MACE-MPA-0 (machine-learned potential) predicts that a Nb dopant on a Ti site (Nb_Ti) (next to 8 Rh and 4 Ti) in Ti₃Rh₂Au (P4/mmm) (sublattice concentration 1/12) has a ΔE_sub of 0.99 eV.

SCAN gives a Li dopant on a Cu site (Li_Cu) in CoNiCuAl₂ (P3m1) (sublattice concentration 1/6) (remark: doubtful: it includes the strain energy of another functional's geometry) a ΔE_sub of 0.45 eV.

r2SCAN meta-GGA gives a Si dopant on a Ge site (Si_Ge) in V₆GeSb (Pm3̄) (sublattice concentration 1/4) a ΔE_sub of -0.45 eV.

MACE-MPA-0 (machine-learned potential) predicts that Cd substituting for Sb (3-fold site) in Sb4Te3 (R-3m) (1 in 16) has a ΔE_sub of 0.24 eV.

DFT-LDA gives a Mo dopant on a Ru site (Mo_Ru) in RuPd₇ (Fm3̄m) (sublattice concentration 1/4) (remark: doubtful: it includes the strain energy of another functional's geometry) a ΔE_sub of -0.97 eV.

DFT (PBEsol) predicts that a Fe dopant on an Ir site (Fe_Ir) in MgIrP (P2₁/c) (sublattice concentration 1/8) has a ΔE_sub of 0.56 eV.

MACE-MPA-0 (machine-learned potential) predicts that a Ga dopant on a Ge site (Ga_Ge) in SnGe₂As₄ (P4̄2m) (sublattice concentration 1/8) has a ΔE_sub of -0.56 eV.

PET-OMat-S (machine-learned potential) predicts that Pb substituting for Si in HfCu2Si2 (I4/mmm) (1 in 10) has a ΔE_sub of 2.79 eV.